formula, space group, case, functional, result
AgIn3P2Se2, P-4m2, "Tl at the In position (TlIn) (next to 4 P), 1/12 substitution", DFT-r2SCAN, a 4.203 Å; lattice constant c 12.23 Å; average nearest-neighbor distance at the 4-coordinate dopant site 2.609 Å; change in cell volume per atom 0.443 %
Ti7C3N4, R-3m, "Zr at the Ti position (ZrTi) (site 2 of 4), 4.76% Zr-doped", DFT-r2SCAN, a 3.034 Å; lattice constant c 52.13 Å; average nearest-neighbor distance at the 6-coordinate dopant site 2.225 Å; change in cell volume per atom 1.476 %
zinc silicate-II, -, "Na at the Si position (NaSi), 1/6 substitution", DFT-r2SCAN, a 7.008 Å; lattice constant c 6.673 Å; average nearest-neighbor distance at the 4-coordinate dopant site 2.140 Å; change in cell volume per atom 3.475 %
Ni5CuGe2, Pbam, "Al substituting for Ge, 1 in 8", DFT-r2SCAN, a 4.996 Å; lattice parameter b 9.983 Å; lattice constant c 3.585 Å; average nearest-neighbor distance at the 12-coordinate dopant site 2.509 Å; change in cell volume per atom -0.194 %